Simulation summary

When Al2PAs (P3m1) is calculated with r2SCAN, the elastic Debye temperature is 464.3 K. We ran GFN1-xTB (tight binding) on In3P2As (Imm2) and found that its elastic Debye temperature is 232.5 K. We ran PBE on ordered In2.5Al0.5N2P (Cm) (remark: doubtful) and found that its elastic Debye temperature is 358.0 K. We ran AM05 on ordered Mg0.4Zn0.6Se (R3m) and found that its elastic Debye temperature is 248.5 K. We ran PBEsol on ordered Hf0.5Zr0.5GeO4 (I-4m2) and found that its elastic Debye temperature is 540.1 K. We ran PET-OMat-S (machine-learned potential) on Sn3C2Ge (Imm2) and found that its elastic Debye temperature is 333.4 K. When ordered Ga0.6Al0.4Sb0.4As0.6 (Imm2) is calculated with PET-MAD-S 1.6 (machine-learned potential), the elastic Debye temperature is 306.9 K. We ran r2SCAN+D3(BJ)-ATM on ordered Si0.5Sn0.5 (Pmm2) and found that its elastic Debye temperature is 316.0 K. We ran PBEsol on NiAs-type nickel antimonide (P63/mmc symmetry prior to optimization) and found that its elastic Debye temperature is 328.0 K. We ran MACE-MPA-0 (machine-learned potential) on In4Ga2P3As3 (Cm) and found that its elastic Debye temperature is 265.7 K. When ordered Hf0.25Zr0.75O2 (C222) is calculated with PBEsol, the elastic Debye temperature is 372.7 K. When Cd2MgSSe2 (I-4m2) is calculated with PBE, the elastic Debye temperature is 211.6 K.